Computed values

| Formula | System | Theory | Remark | Segregation energy from a substitutional site in bulk RuAl (negative if bound) [eV] |
|---|---|---|---|---|
| Ag substituting for Al at the Σ3 (112)[1-10] symmetric tilt grain boundary in RuAl with the CsCl structure | on an Al site at a distance of 1.4 Å from the grain boundary plane, 1 solute atom per 0.87 nm² of boundary | r2SCAN | not checked against measurements; a lower, rearranged form isn't counted; the host has moments that may be an artifact | -0.63 |